TlCl2 (I41/a), (112) surface, ending in Cl over 2 Cl
functional: r2SCAN+rVV10
surface formation energy: 0.19 J/m^2